Computed values

With DFT-r2SCAN, we obtain for ThNi5Si3 in Pnma a formation energy of -0.68 eV/atom.

With DFT-r2SCAN, we obtain for Zr2PtSi2 in Immm a volume of 16.9 Å³/atom.